Computed values

compound  symmetry  case  theory  remark  density of states within about 0.4 eV of the Fermi level [states/eV per atom]
NbW₄Mo  No. 12  tantalum dopant on a tungsten site (next to 2 Mo, 1 Nb and 5 W), 1 in 24  SOGGA  doubtful  0.452
Ag4Al5  C2/m  neutral Al vacancy (next to 6 Ag and 6 Al), 27-atom cell  r2SCAN  -  0.267